Simulation summary

non-crystalline InGaZnO<sub>4</sub> carrying 6.9 OH per nm² of surface, Si atom (in Cl4HOSi2; bonded to 3 Cl and Si) of the adsorbed product of the step O-Si(SiCl3)Cl2* + H2O → O-Si(SiCl3)Cl(OH)* + HCl (earlier: Si2Cl6 binds at O-H and loses Cl as HCl; SiCl3 = trichlorosilyl), coverage 0.86 per nm² / HSE06 ΔSCF on r2SCAN+rVV10 geometries (remark: not checked against measurements; one small patch, and a learned potential made the glass; the surface is metastable, as it has a lower form; the product may have lower forms) / core-level Si 2p3/2 binding-energy shift (relative to Si bonded to 3 Cl and Si in gaseous Si2Cl6): -1.36 eV
the gas-phase dissociative electron attachment e⁻ + MoMeCl → MoMe + Cl⁻ / PBE0-D3(BJ)//ωB97X-D3(BJ) (remark: not checked against measurements) / thermochemical threshold energy at 0 K: 0.48 eV
otherwise H-covered Si(001)-2×1, strained by +1.5% in its plane, reaction Cl* + H* → HCl(g) (recombinative desorption; both atoms leave one Si atom) with both atoms from the first of two neighbouring top atoms that aren't dimerised (SiH-Cl and SiH-H), 2.44 nm² cell / transition-state theory on ωB97M-V//r2SCAN+rVV10 (remark: r2SCAN+rVV10 missed its lab check on barriers) / log10 of the rate constant of crossing the barrier in s⁻¹ (400 °C): -8.0 / log10 of the rate constant of crossing the barrier in s⁻¹ (600 °C): -2.9 / log10 of the rate constant of crossing the barrier in s⁻¹ (800 °C): 0.2 / log10 of the rate constant of crossing the barrier in s⁻¹ (1000 °C): 2.4
Si(001) with an overlayer of Si<sub>4</sub>O<sub>5</sub>N<sub>2</sub>, Si atom (bonded to 3 O at 1.61 to 1.64 Å and 1 N at 1.78 Å; 0.6 Å into the amorphous Si4O5N2 from the interface) in a stack / HSE06 ΔSCF (remark: atoms' shifts narrowly missed their lab check; one small model of the interface; the frozen core made Si's shifts 12% too large in test molecules; includes this model's interface dipole) / core-level Si 2p binding-energy shift (relative to the mean line inside the Si): 3.37 eV
a Ge dangling bond (backed by two O and one Ge) near the interface of GeO2 on Ge(001) (model 2), 1.1 Å into the amorphous GeO2 from interface 1, total charge 0, reaction: Ge• + HF → Ge-F + H / LC-ωPBE + transition-state theory with a kT/h prefactor (remark: one path at one site in one model; a route with other bond changes is lower; an end point may not be fully relaxed; more than one step, with one saddle converged; not checked against measurements) / log10 of the zero-point-corrected reverse rate per second (at 125 °C): -1.2 / log10 of the zero-point-corrected reverse rate per second (at 400 °C): 4.8
amorphous indium zinc oxide with an atomic In:Zn ratio of 1:3, H atom (neighbours Zn at 1.63 Å (which has 4 O), Zn at 1.80 Å (3 O), Zn at 1.83 Å (4 O); nearest O at 2.44 and 2.47 Å) at interstitial H (charge -1; as H on metal; nearest metals Zn at 1.6 Å, Zn at 1.8 Å, Zn at 1.8 Å, Zn at 2.5 Å and Zn at 3.3 Å) / r²SCAN (remark: such values missed their lab check, which had only other elements; a learned potential made the glass; usually not the lowest form at this charge) / quadrupole coupling C_Q of ²H: -0.048 MHz / field-gradient asymmetry η: 0.35
SiI<sub>3</sub>CH<sub>3</sub> on the Si-terminated (110) surface of Mo<sub>3</sub>Si / optB88-vdW//rev-vdW-DF2 (remark: the same calculation in rev-vdW-DF2 missed its lab check on binding energies) / harmonic free energy of adsorption at 10 Pa (200 °C): -0.81 eV / harmonic free energy of adsorption at 10 Pa (300 °C): -0.54 eV / harmonic free energy of adsorption at 10 Pa (400 °C): -0.27 eV
O-vacancy defect near the interface between SiO<sub>2</sub> and GaN(1-100), 0.7 Å into the amorphous SiO2 from interface 2, at a site bonded to 1 Ga + 1 Si / HSE (remark: one site in one model; a metastable level; not converged with the cell's size; this method missed its lab check) / transition level above valence band of amorphous SiO2 (+1/0): 2.30 eV / transition level below conduction band of amorphous SiO2 (+1/0): 5.17 eV
gas-phase dissociation AlF3(PMe3) → AlF2(PMe3) + F / PBE0-D3(BJ)//ωB97X-D3(BJ) (remark: not checked against measurements) / bond dissociation energy at 0 K: 6.82 eV
monoclinic ZrO2 (P21/c), Te on O's site, on the O site with 3 Zr neighbours at a mean 2.09 Å, net spin 0 μB at charge +2 and 1 μB at charge +1, in a metastable form at charge +1 / HSE (remark: it has rearranged away from the named sites; one charge is never the lowest (negative U); from an extrapolated curve; such barriers missed their lab check, and real ones can be far lower) / classical capture barrier from the configuration-coordinate curves (electron capture at charge +2): 0.04 eV
elementary step AlH(CH<sub>3</sub>)I* → Al(CH<sub>3</sub>)I* + H* on the Al-terminated (110) surface of γ-TiAl / optB88-vdW//rev-vdW-DF2 (remark: this method puts whole depositions too far uphill) / reaction energy (each species adsorbed separately): -0.45 eV
bare (0001) face of alpha-phase Al<sub>2</sub>O<sub>3</sub>, etch step CH3F(g) → CH3 (on 1 O) + F (on 1 Al) (CH3F breaking its C-F bond), 1.37 nm² cell / transition-state theory on HSE06-D3(BJ)//r2SCAN+rVV10 (remark: not checked against measurements) / log10 of the rate of crossing the barrier in s⁻¹ (from the gas at 1 Torr, per free site, 250 °C): -1.6 / log10 of the rate of crossing the barrier in s⁻¹ (from the gas at 1 Torr, per free site, 600 °C): 0.1 / log10 of the rate constant of crossing the barrier in s⁻¹ (from the adsorbed state, 25 °C): -8.9 / log10 of the rate constant of crossing the barrier in s⁻¹ (from the adsorbed state, 250 °C): 0.4 / log10 of the rate constant of crossing the barrier in s⁻¹ (from the adsorbed state, 600 °C): 5.4